α-SnO (P4/nmm), tin-site indium complexed with the oxygen vacancy (In_Sn–V_O), charge +1, atom: Sn with 3 O at 2.14 to 2.17 Å, 2.3 Å from the defect by DFT-r2SCAN → Sn Bader charge q (ground state) 1.25 e, shift in the QTAIM atomic charge of Sn from its value in the defect-free crystal -0.07 e